First-principles data

HSE06 gives ordered Cd₀.₈Zn₀.₂S(100) surface in #44 (d_slab = 8.1 Å) a surface energy per unit area of 0.38 J/m2. r2SCAN gives Sn substituting for Al (next to 6 Al, 1 Cu, 1 Pt and 4 W) in W4PtCuAl10 in Fmmm (1 in 20) a density of electronic states g(E) within roughly 0.4 eV on either side of the Fermi level of 0.241 states/eV per atom. r²SCAN+SOC predicts that Ta₄N₅ in #87 has a density of electronic states g(E) within roughly 0.2 eV on either side of the Fermi level of 0.164 states/eV per atom. r²SCAN+SOC gives Sc on the Ta site (Sc_{Ta}) (site 2 of 3) in ZrTaC₂ in #156 (1 of 9 replaced) a density of electronic states g(E) within roughly 0.4 eV on either side of the Fermi level of 0.242 states/eV per atom.